| formula | theory | remark | result |
|---|---|---|---|
| arsenic atom replacing sulfur in a free-standing 2H-WS2 monolayer | rev-vdW-DF2 | not checked against measurements | formation energy when neutral (from solid As and α-S) 2.27 eV |
| scandium atom replacing tungsten in a free-standing 2H-WSe2 monolayer | r2SCAN+rVV10 | not checked against measurements | formation energy when neutral (from hcp Sc and bcc W) -0.70 eV |
| Ru_Mo-V_S defect pair in a free-standing 2H-MoS2 monolayer | HSE06 | a hybrid suits the metal reservoir poorly; a lower bound, as the guest's own compounds aren't counted; not checked against measurements | formation energy when neutral (Mo-rich, with Ru from hcp Ru) 2.58 eV; formation energy when neutral (S-rich, with Ru from hcp Ru) 1.12 eV |
| Re on Mo's site beside a vacancy of Te in free-standing monolayer 2H-MoTe2 | rev-vdW-DF2 | a lower bound, as the guest's own compounds aren't counted; not checked against measurements | formation energy when neutral (Mo-rich, with Re from hcp Re) 3.22 eV; formation energy when neutral (Te-rich, with Re from hcp Re) 2.95 eV |